Calculated properties

In experiments on RuAl (Pm-3m), the formation enthalpy is -120 kJ/mol. DFT (PBEsol) predicts that B2 RuAl has an E_form of -0.6 eV/atom.
DFT (PBE) predicts that C2 Cs1 Lu1 O6 (space group C2/c) (remark: doubtful) has a harmonic mean of the directional hole effective masses of 2.977 m_e.
PET-OMat-S+D3(BJ) (machine-learned potential) gives B3 Ga2 N4 P1 (space group Imm2) a mean atomic volume of 9 Å^3/atom.
DFT (PBE) predicts that Ge1 N4 Si2 (space group Pm) has a m_e* of 0.41 m_e.